Calculated properties

K2NaEuCl6 (R-3m) by r2SCAN+rVV10 → volume 30.0 Å³/atom
MgPt5Ag2 (I4/mmm) by r²SCAN → mean Bader charge (Mg) 1.66 e, mean Bader charge (Pt) -0.42 e, mean Bader charge (Ag) 0.23 e
CuAs10 (P-1) by r2SCAN+rVV10 → mean Bader basin volume (Cu) 16.0 Å³, mean Bader basin volume (As) 25.1 Å³
AgPdO2 (C2/m) by r²SCAN → calculated band gap 0.43 eV
WMoCr4 (F-43m) by r²SCAN → elastic constant (C11) 321 GPa, elastic constant (C12) 266 GPa, elastic constant (C44) 124 GPa
Fe2Pd9In (P4/mmm) by r²SCAN → log moment slope with log volume 0.24, hydrostatic bulk modulus 176 GPa
RbPb2YCl8 (P2/m) by r2SCAN shifted to the HSE06 gap+SOC → refractive index at long wavelengths 1.86, electronic permittivity 3.45, refractive index at 589 nm 1.91, birefringence at long wavelengths 0.072, birefringence at 589 nm 0.079, Abbe number 20
LaMnCuGe2 (I-4m2) by r²SCAN → mean Bader basin volume (La) 22.0 Å³, mean Bader basin volume (Mn) 13.9 Å³, mean Bader basin volume (Cu) 15.3 Å³, mean Bader basin volume (Ge) 21.7 Å³
Nb12ZnAl3 (Pmmm) by r²SCAN → mean interband ε2 from 800 to 2500 nm 50
LuPdZn (P-62m) by r²SCAN → electrons per atom (filled shells, Zn 3d) 10, band centre from the Fermi level (filled shells, Zn 3d) -7.38 eV
C5H6ClNO5 (P-1) by r2SCAN+rVV10 → energy above hull 628 meV/atom, cohesive energy 4.30 eV/atom, density 1.87 g/cm³
URuSb2 (P4/nmm) by r²SCAN → energy of formation -0.52 eV/atom
Y6PdAl (I4/mmm) by r²SCAN → largest spin moment within a sphere 0.39 μB
HfTiMoRh (P4mm) by r²SCAN → field gradient Vzz (Ti) 0.21 ×10²¹ V/m², field gradient's asymmetry (Ti) 0.00, quadrupole coupling size (Ti) 1.23 MHz, highest NQR line (Ti) 0.263 MHz, field gradient Vzz (Mo) 9.25 ×10²¹ V/m², field gradient's asymmetry (Mo) 0.00
C12H15Cl3 (P-1) by r2SCAN+rVV10 → volume 9.6 Å³/atom
PaI2Br (Imm2) by r2SCAN+rVV10 → mean electron mass 1.90 m_e
Ca2Ir3AgSn4 (P-4m2) by r²SCAN → states at Fermi level with spin-orbit coupling 0.54 per eV per atom
HfTi5Sn3 (P6_3/mcm) by r²SCAN → electrons per atom (filled shells, Sn 5p) 3.2, band centre from the Fermi level (filled shells, Sn 5p) -3.17 eV
ScPd2Zn2 (C2/m) by r²SCAN → interband ε2 (0.5 eV) 46, interband ε2 (0.75 eV) 40, interband ε2 (1 eV) 34, interband ε2 (1.25 eV) 31, interband ε2 (1.5 eV) 26, interband ε2 (2 eV) 15
C4H5LiO2 (C2/c) by r2SCAN+rVV10 shifted to the HSE06 gap → onset of direct absorption at 1 per μm 5.19 eV, calculated onset above band gap 0.17 eV, onset of direct absorption at 10 per μm 5.23 eV, direct absorption at 589 nm 0.00 per μm, efficiency of an ideal solar cell 0.5 μm thick by direct absorption 0.0 %
Mg30MnVO32 (P4/mmm) by r2SCAN+U → mean Bader charge (Mg) 1.74 e, mean Bader charge (Mn) 1.46 e, mean Bader charge (V) 1.44 e, mean Bader charge (O) -1.73 e
Ba4YNp3O12 (C2/m) by r2SCAN shifted to the HSE06 gap → refractive index at 589 nm (at 10° from a) 2.07, refractive index at 589 nm (at 46° from c) 2.11, refractive index at 589 nm (at 42° from b) 2.23
Mg2FePd9 (P4/mmm) by r²SCAN → field gradient Vzz (Mg) 0.10 ×10²¹ V/m², field gradient's asymmetry (Mg) 0.00, quadrupole coupling size (Mg) 0.473 MHz, highest NQR line (Mg) 0.142 MHz, field gradient Vzz (Fe) -0.76 ×10²¹ V/m², field gradient's asymmetry (Fe) 0.00
KPbPu2Br8 (P2/m) by r2SCAN+rVV10 → nearest neighbours (Pu–Br) 2.91 Å, nearest neighbours (Pb–Br) 2.99 Å, nearest neighbours (K–Br) 3.16 Å